Calculated properties

bare α-Al2O3(0001), recoil ejection of Al from the surface, kick 50° from the outward normal at a random open azimuth to the Al atom, which has 3 Al-O bonds to the surface and is outermost, 1.37 nm² cell at 0 K, one trajectory after a recoil of 24.06 eV | r2SCAN molecular dynamics | magnetic moment within the Al's atomic spheres (at 6.42 fs) 0.00 μB | magnetic moment within the Al's atomic spheres (at 11.98 fs) 0.24 μB | magnetic moment within the Al's atomic spheres (at 18.84 fs) 0.16 μB | magnetic moment within the Al's atomic spheres (at 26.41 fs) 0.00 μB | magnetic moment within the Al's atomic spheres (at 35.58 fs) 0.00 μB | magnetic moment within the Al's atomic spheres (at 45.47 fs) 0.00 μB